The point defect Rh_Zr in hafnium zirconate in P1̄ (atomically ordered alloy) was studied in r2SCAN (remark: the spin is unsure), where its μ_Rh in the PAW sphere at defect charge state q = +2 equals 1.39 Bohr magnetons, its μ_Rh in the PAW sphere at defect charge state q = +1 equals 1.13 Bohr magnetons and its μ_Rh in the PAW sphere at defect charge state q = 0 equals 0.72 Bohr magnetons.